DFT results

We ran DD-PBE0 on HSE06 geometries on As on N's site next to Mn on Ga's site in wurtzite GaN (P63mc) (charge -1, spin 5/2, about C3v symmetry, nucleus: Ga with 3 N at 1.94 to 1.95 Å and 1 As at 2.25 Å, 3.84 Å from the atom with the most spin, mean of 3 alike) (remark: the isotropic part lacks core polarization) and found that its Fermi contact term for ⁶⁹Ga is 10.6 MHz and its dipolar hyperfine coupling T(⁶⁹Ga) (A∥ = A_iso + 2T) is 0.79 MHz.
When a Bi-for-Ga substitution in β-Ga2O3 (charge +1, spin 1/2, on the Ga site with 6 O at a mean 2.00 Å, about Cs symmetry, nucleus: Ga with 4 O at 1.81 to 1.85 Å, 3.44 Å from the atom with the most spin, mean of 2 alike) is calculated with DD-PBE0 on HSE06 geometries (remark: the isotropic part lacks core polarization), the Fermi contact term for ⁶⁹Ga is 13.1 MHz and the dipolar hyperfine coupling T(⁶⁹Ga) (A∥ = A_iso + 2T) is 2.02 MHz.
We ran PBEsol on HSE06 geometries on a H–N defect pair (H(i)–N(As)) in zinc-blende GaAs (charge 0, spin 1/2, about C3v symmetry, nucleus: Ga with 4 As at 2.44 to 2.45 Å, 3.9 Å from the atom with the most spin, mean of 3 alike) (remark: the isotropic part lacks core polarization) and found that its Fermi contact term for ⁶⁹Ga is 124 MHz and its dipolar hyperfine coupling T(⁶⁹Ga) (A∥ = A_iso + 2T) is 4.91 MHz.
We ran r²SCAN on HSE06 geometries on a vacancy–S defect pair (V(Ga)–S(P)) in zinc-blende GaP (charge -1, spin 1/2, about Cs symmetry, nucleus: Ga with 4 P at 2.34 to 2.38 Å, 2.34 Å from the atom with the most spin, mean of 2 alike) (remark: the isotropic part lacks core polarization; in a test radical the isotropic part was over 25% off the all-electron value) and found that its Fermi contact term for ⁶⁹Ga is -34.3 MHz and its dipolar hyperfine coupling T(⁶⁹Ga) (A∥ = A_iso + 2T) is 0.91 MHz.